Calculated properties

When neutral v_Si in Li₂Si (R3̄m) (24-atom supercell) is calculated with GGA-PBE, the average DOS within approximately ±0.4 eV of the Fermi level is 0.265 states/eV per atom.

When Be3Ga (P-6m2) is calculated with LDA (remark: doubtful), the average DOS within approximately ±0.4 eV of the Fermi level is 0.214 states/eV per atom.

We ran LDA on LaPd2Sb2 (P4/nmm) and found that its average DOS within approximately ±0.4 eV of the Fermi level is 0.409 states/eV per atom.

When Ag_Ni in Fe₂CoNi₂ (I4/mmm) (1-in-10 replacement) is calculated with r²SCAN, the average DOS within approximately ±0.4 eV of the Fermi level is 0.819 states/eV per atom, the spin polarisation in the vicinity of the Fermi level is -65.61 %, the total magnetization of the cell is 41.91 μB and the largest single-site spin moment (m_max) is 2.883 μB.

When Bi_Sn in ordered Sn₀.₁₂₅Si₀.₃₇₅Ge₀.₅ (P3m1) (1-in-4 replacement) is calculated with GGA-PBEsol, the average DOS within approximately ±0.4 eV of the Fermi level is 0.149 states/eV per atom.

When NbWS₃Se (P3m1) is calculated with r²SCAN+D3(BJ) (remark: doubtful), the average DOS within approximately ±0.4 eV of the Fermi level is 0.373 states/eV per atom.

We ran revPBE on Ba₂LiOsO₆ (Fm3̄m) (remark: doubtful) and found that its average DOS within approximately ±0.4 eV of the Fermi level is 0.386 states/eV per atom.

When Ge substituting for Si in ZnSiSb2 (R3m) (1 in 13) is calculated with r²SCAN, the average DOS within approximately ±0.4 eV of the Fermi level is 0.190 states/eV per atom.

We ran GGA-PBE on P_C in diniobium carbide (Nb₂C) (P3̄m1) (1-in-9 replacement) and found that its average DOS within approximately ±0.4 eV of the Fermi level is 0.513 states/eV per atom.

We ran r²SCAN on Ge_Al (next to 9 Al and 3 Cu) in Cu₄Al₃ (R3̄m) (with 16.7% germanium) and found that its average DOS within approximately ±0.4 eV of the Fermi level is 0.299 states/eV per atom.

We ran vdW-DF-cx on a neutral O interstitial in Ge2PbC3 (P3m1) (24-atom cell) and found that its average DOS within approximately ±0.4 eV of the Fermi level is 0.110 states/eV per atom.

When Sb_Nb (site 4 of 5) in Zr₂TaNb₅N₅ (Pmm2) (1-in-10 replacement) is calculated with r²SCAN+SOC, the average DOS within approximately ±0.4 eV of the Fermi level is 0.459 states/eV per atom.

When S_Br in CrAsBr (P3m1) (1-in-9 replacement) is calculated with rev-vdW-DF2, the average DOS within approximately ±0.4 eV of the Fermi level is 0.562 states/eV per atom, the spin polarisation in the vicinity of the Fermi level is 55.33 %, the total magnetization of the cell is 17.35 μB and the largest single-site spin moment (m_max) is 2.565 μB.

When ordered TaSe₁.₅S₀.₅ (P3m1) is calculated with PBE+D3(BJ), the average DOS within approximately ±0.4 eV of the Fermi level is 0.468 states/eV per atom.

We ran GGA-PBEsol on NbMoCo4 (F-43m) and found that its average DOS within approximately ±0.4 eV of the Fermi level is 1.701 states/eV per atom.

We ran GGA-PBE on neutral v_Nb in ordered Ta₀.₅Nb₀.₅C (R3̄m) (32-atom supercell) and found that its average DOS within approximately ±0.4 eV of the Fermi level is 0.324 states/eV per atom.

When Zr₃Mo₃Bi₂ (R32) is calculated with GGA-PBE, the average DOS within approximately ±0.4 eV of the Fermi level is 0.753 states/eV per atom.

When cobalt aluminide (CoAl) (R3̄m) is calculated with GGA-PBEsol (remark: doubtful), the average DOS within approximately ±0.4 eV of the Fermi level is 0.451 states/eV per atom.

We ran LDA (VWN) on NaCl-type thorium monoarsenide and found that its average DOS within approximately ±0.4 eV of the Fermi level is 0.603 states/eV per atom.

We ran GGA-PBE on H_N (next to 2 Nb and 4 Ti) in Ti₂NbVN₄ (Pmmm) (with 6.25% hydrogen) and found that its average DOS within approximately ±0.4 eV of the Fermi level is 0.563 states/eV per atom.

We ran GGA-PBEsol on neutral v_Te (next to 3 Ge and 3 Te) in GST124 (GeSb₂Te₄) (R3̄m) (28-atom supercell) and found that its average DOS within approximately ±0.4 eV of the Fermi level is 0.522 states/eV per atom.

We ran GGA-PBE on RhLiPb4 (I422) and found that its average DOS within approximately ±0.4 eV of the Fermi level is 0.473 states/eV per atom.

When neutral v_Si in 3R-calcium disilicide (48-atom supercell) is calculated with GGA-PBEsol (remark: doubtful: the average over energy may be far from the value at the Fermi level itself, and can even change the other way), the average DOS within approximately ±0.4 eV of the Fermi level is 0.290 states/eV per atom.

When Nb_Sn in ordered Sn₀.₂₅Si₀.₂₅Ge₀.₅ (P6₃mc) (ε_biaxial = +0.8%, strain plane (0001) in the ordered-cell basis, Nb doping level 12.5%) is calculated with PW91, the average DOS within approximately ±0.4 eV of the Fermi level is 0.180 states/eV per atom.